First-principles data

- Zr6C5 (C2/m): DFT (r2SCAN) colour CIELAB (L*) 72, colour CIELAB (a*) -1, colour CIELAB (b*) 1, colour CIELAB (C*) 1
- Er-211 (Er211): r2SCAN+U (remark: 4f levels left out) energy above hull 0.0 meV/atom, density 8.52 g/cm³, net moment without 4f moments 0.00 μB per formula unit
- Ag5AsPd6 (#71): DFT (r2SCAN) colour CIELAB (L*) 81, colour CIELAB (a*) 1, colour CIELAB (b*) 7, colour CIELAB (C*) 7
- CoCsO8S2 (#2): r2SCAN+U elastic constant (C24) -3.0 GPa, elastic constant (C25) -1.6 GPa, elastic constant (C26) 2.8 GPa, elastic constant (C34) -0.9 GPa, elastic constant (C35) -0.2 GPa, elastic constant (C36) 0.1 GPa
- MnSO4 (manganese(II) sulfate) (#63): r2SCAN+U electron mass (along a) 0.46 m_e, electron mass (along b) 0.60 m_e, electron mass (along c) 0.63 m_e
- Ag2Cu4La3 (#12): DFT (r2SCAN) reflectance (450 nm) 44 %, reflectance (550 nm) 55 %, reflectance (633 nm) 73 %, reflectance (650 nm) 76 %
- MoPd3Zr4 (#123): DFT (r2SCAN) colour CIELAB (L*) 78, colour CIELAB (a*) 3, colour CIELAB (b*) 12, colour CIELAB (C*) 12
- AlBLi2O4 (#14): DFT (r2SCAN) elastic constant (C46) -2.3 GPa
- Al2HfV (#123): DFT (r2SCAN) interband ε2 (0.5 eV) 48, interband ε2 (0.75 eV) 37, interband ε2 (1 eV) 41, interband ε2 (1.25 eV) 37, interband ε2 (1.5 eV) 27, interband ε2 (2 eV) 21
- AmC2O6Rb (#15): DFT (r2SCAN) site moments (Am) 5.52 μB
- Au2Ga5Sr (#12): DFT (r2SCAN) unscreened plasma energy of free electrons 4.97 eV, least unscreened plasma energy over polarisations 4.60 eV, lowest plasmon 13.06 eV, plasmonic quality −ε1/ε2 at 633 nm 0.34, sunlight absorbed by an opaque piece 32 %, daylight through a 10 nm film 15 %
- Bi12O20Zn (#197): DFT (r2SCAN) net spin moment (with spin-orbit coupling) 1.54 μB per formula unit
- Br5Cs4Rb (#139): r2SCAN+rVV10 calculated band gap 4.83 eV
- GaRh3Y2 (#166): DFT (r2SCAN) mean Bader charge (Y) 1.59 e, mean Bader charge (Rh) -1.10 e, mean Bader charge (Ga) 0.12 e
- HfZn6Zr (#187): DFT (r2SCAN) resistivity times mean free path along worst axis 14.8 ×10⁻¹⁶ Ω m²
- N8Na4NbPa3 (#166): DFT (r2SCAN) electron effective mass 4.40 electron masses